First-principles data

C₄H₄Cl₄O₃ (P2₁/c) / r²SCAN+rVV10 shifted to the HSE06 gap / refractive index at 589 nm (at 46° from c): 1.58 / refractive index at 589 nm (along b): 1.64 / refractive index at 589 nm (at 18° from a): 1.80
C₁₆H₂₂N₂O₄S (P1) / r²SCAN+rVV10 / mean Bader basin volume (C): 8.8 Å³ / mean Bader basin volume (H): 6.4 Å³ / mean Bader basin volume (O): 16.3 Å³ / mean Bader basin volume (N): 14.9 Å³ / mean Bader basin volume (S): 25.2 Å³
Mn₃Sn (Fm3̄m) / DFT (r2SCAN) / nearest neighbours (Mn–Mn): 2.77 Å / nearest neighbours (Mn–Sn): 2.77 Å
BaGe₂P₂ (P4₂mc) / r²SCAN shifted to the HSE06 gap / calculated onset above band gap: 0.59 eV / onset of direct absorption at 10 per μm: 2.09 eV / direct absorption at 589 nm: 10 per μm / efficiency of an ideal solar cell 0.5 μm thick by direct absorption: 16.4 %